Q: What does PET-OMat-S (machine-learned potential) give for the (110) face of RhIrW$_{2}$ [P4/mmm, no. 123] (3.9 Å thick)?
A: The surface energy is 3.00 J/m².